Computed values

a bilayer of α-In2Se3 (fourfold side down) on α-In2Se3 (fourfold side up) midway between AcBbA BcCaB and AcBbA CaAbC stacking (sites lettered from the bottom, anions in capitals) was studied in rev-vdW-DF2 in Quantum ESPRESSO on VASP's geometries (remark: not checked against measurements; a layer's own planes slip at some shifts, so it may keep its form only by symmetry; sensitive to the choice of valence shells), where its E − E(AcBbA BcCaB) equals 18.04 meV per unit cell.